DFT results

initially bare Rh(111), after adsorbing 8.0 S per nm², 0.75 nm² cell
functional: r²SCAN+rVV10
remark: r2SCAN+rVV10's magnetism here may be an artefact
⟨Q_Bader⟩ for added S bound to 3 Rh at an fcc site: -0.23 e
average distance between an added S atom in an fcc hollow and its 3 bonded Rh neighbors: 2.249 Å